{"formula": "BiLa", "sg": "Fm-3m, cubic", "xc": "PBE", "average volume per atom [Å³ per atom]": 36.8}
{"formula": "WMo3Te8", "sg": "Pmm2", "case": "-0.8% biaxial strain in the (010) plane", "xc": "TASK", "remark": "doubtful", "effective mass of electrons [m_0]": 0.49}
{"formula": "Ba2BiNbO6", "sg": "I4/m", "xc": "PBE", "effective mass of electrons [m_0]": 0.55}
{"formula": "SnS", "case": "sheet, -1.5% biaxial strain in its plane", "xc": "HSE06@PBE", "calculated VBM–CBM gap [eV]": 1.82}
{"formula": "TaGaRb4F12", "sg": "P-3m1, trigonal", "xc": "PBEsol", "bulk modulus [GPa]": 14}
{"formula": "Sn2GeSi", "sg": "Pmm2", "case": "+1% biaxial strain in the (001) plane", "xc": "PBE", "remark": "doubtful", "D(E) averaged from about 0.2 eV below to about 0.2 eV above E_F [states/eV per atom]": 0.056}
{"formula": "ordered PbZr0.5Ti0.5O3", "sg": "R3m, rhombohedral", "xc": "revTPSS", "remark": "doubtful: it includes the strain energy of another functional's geometry", "E − E(Pmm2) [meV atom⁻¹]": -11.65}
{"formula": "AlGa2As3", "sg": "P6_3mc, hexagonal", "xc": "PBEsol+D3(BJ)", "formation energy from the elements [eV atom⁻¹]": -0.29}